r²SCAN+SOC run on (100) PtSnTe surface [Pca21, orthorhombic], 6.5 Å film finished: work function = 4.4 eV
LDA run on (010) KAsF6 surface [C2/m, monoclinic], 15.4 Å film (remark: doubtful: it includes the strain energy of another functional's geometry) finished: surface energy = 0.1 J/m²
HSE06 run on (110) CaC4O4 surface [I41/amd, tetragonal], 9.7 Å film finished: calculated smallest direct gap = 5.005 eV
HSE06 run on (110) Ti2WAl surface [P4/mmm, tetragonal], 4.6 Å film finished: work function = 4.4 eV
r2SCAN run on Sc2Cu2Si3 [P21/m, monoclinic], neutral Cu antisite on the Sc site (12-fold site), 28-atom cell, from the pure elements finished: formation energy = 3.1 eV
PBEsol run on NaRaIrH6 [F-43m, cubic] finished: lowest optical phonon at the zone centre (negative if imaginary) = 89.76 cm⁻¹
PBEsol run on (010) SrScCuTe3 surface [P21/m, monoclinic], 4.2 Å film finished: electron affinity = 3.4 eV
HSEsol run on (100) Sc4GeO8 surface [C2/m, monoclinic], 15.1 Å film finished: electron affinity = 4.4 eV